compound & symmetry & method & result \\
\hline
C$_{12}$H$_{12}$N$_2$O$_4$ & P-1 & r2SCAN+rVV10 & electron m* at 14° relative to [111] 3.9 m₀; electron m* at 11° relative to [1−10] 6.5 m₀; electron m* at 12° relative to [11−1] 10 m₀ \\
Fr$_3$La(AsO$_4$)$_2$ & P-3m1 & DFT (r2SCAN) & effective mass of electrons in the (001) plane 0.40 m₀; electron effective mass m$_e$* along the c direction 0.38 m₀ \\
NiH$_6$I$_2$ & C2/m & r2SCAN+rVV10 & electron effective mass m$_e$* along the c direction 0.44 m₀; electron effective mass m$_e$* along the a direction 23 m₀ \\
Ca$_4$PS$_2$Br & P2/m & DFT (r2SCAN) & conduction-band effective mass along b 0.32 m₀; electron effective mass along [101] 0.34 m₀; electron effective mass along [10−1] 1.5 m₀ \\